{"formula": "CaCuSF", "sg": "P4/nmm", "xc": "hybrid DFT (HSE06)", "calculated band gap E_g [eV]": 2.91}
{"formula": "CdGaAsS", "sg": "Pmn21", "xc": "r2SCAN+rVV10", "calculated band gap E_g [eV]": 1.07}
{"formula": "LiCa2CuN2", "sg": "P42/mnm", "xc": "DD-r2SCANH with spin-orbit coupling", "calculated band gap E_g [eV]": 2.31}
{"formula": "HgAl2S4", "sg": "I-4", "xc": "hybrid DFT (HSE06)", "calculated band gap E_g [eV]": 3.14}